DFT results

formula & functional & remark & valence band offset (hole barrier) [eV] \\
\hline
amorphous Nd0.9Al0.1O1.5 on GaN & r²SCAN with hybrid band edges & a learned potential made the glass; 4f levels left out & 0.234 \\